Crystal; Space group; Theory; Atomic volume [A^3/atom]
Cr3Ni5; Cmmm; r2SCAN; 11.4